Calculated properties

hexagonal RhThP(10-11) surface in #187 by r²SCAN (remark: on the Rh side of (10−11), nearest to Rh) → energy of CH4's fragments side by side in r2SCAN -0.49 eV
hexagonal PbCuAc(10-12) surface in #194 by r²SCAN (remark: on (10−12), nearest to Cu) → energy of CH4's fragments side by side in r2SCAN -0.22 eV
tetragonal IrThP(112) surface in #109 by r²SCAN (remark: on the Ir side of (112), nearest to Ir) → energy of CH4's fragments side by side in r2SCAN -0.56 eV
AcNi in Cmcm, (010) surface by r²SCAN (remark: on (010), nearest to Ac and Ni) → energy of CH4's fragments side by side in r2SCAN -0.32 eV
UPt3Ge in P4mm, (001) surface by r²SCAN (remark: on the U side of (001), nearest to Pt and U) → energy of CH4's fragments side by side in r2SCAN 0.21 eV
Heusler InNi2Sc(110) surface by r²SCAN (remark: on (110), nearest to Ni) → energy of CH4's fragments side by side in r2SCAN 0.06 eV
hexagonal ZnNiDy(11-21) surface in #189 by r²SCAN (remark: on the NiZn side of (11−21), nearest to Ni) → energy of CH4's fragments side by side in r2SCAN -0.22 eV
cubic IrEuP(110) surface in #198 by r²SCAN → energy of CH4's fragments side by side in r2SCAN -0.28 eV, adsorption energy of whole CH4 in r2SCAN -0.20 eV